Calculated properties

Within HSE06 on r2SCAN+rVV10 geometries, a freestanding ZrO₂ membrane with (110) faces and 6 cation layers, derived from the tetragonal P42/nmc polymorph (reference cell for hkl: 3.6 × 3.6 × 5.2 Å, O → NH substitutions per face: 2 per 26 Å²) (remark: not checked against measurements; it may have no barrier to the lower form; sensitive to the arrangement of H; only metastable) is found to have a vacuum-level difference ΔE_vac between the two sides (absolute value) of 0.01 eV and a change in ionization potential relative to the bare film (from the bulk VBM, averaged over both surfaces) of -2.01 eV.